compound  case  method  remark  log10 of the reaction probability per collision from the gas (300 °C, if the layer doesn't block it)
the reaction HCOOH* → HCOO* + H* on Mo(110) precovered with 8.9 Cl per nm²  1.12 nm² cell  harmonic transition-state theory on optB88-vdW//rev-vdW-DF2  the same calculation in rev-vdW-DF2 missed its lab check on clean surfaces' barriers; the layer rearranges into a higher form than its reference, and a lower one may exist; any barrier to entering the layer is left out  -5.8
reaction Rh(cod)(Cp)* → Rh(cyclo[CH2CH2CHCHCH2CHCHCH])(Cp)* + H* on Rh(111) precovered with 7.6 O per nm²  1.57 nm² cell, cod: 1,5-cyclooctadiene  harmonic transition-state theory on RPBE//rev-vdW-DF2  the layer rearranges into a higher form than its reference, and a lower one may exist; the search may have missed a lower arrangement of the layer; any barrier to entering the layer is left out; may be too fast, as any rise to the separated fragments isn't counted  -11.9
reaction Ru(PhEt)(chd)* → Ru(PhEt)* + chd* on Ru(0001) precovered with 1.3 PhEt per nm²  1.59 nm² cell, PhEt: ethylbenzene, chd: 1,3-cyclohexadiene  harmonic transition-state theory on RPBE//rev-vdW-DF2  the path may rise further; any barrier to entering the layer is left out; only an estimate, as no saddle converged; may be too fast, as any rise to the separated fragments isn't counted  -26.0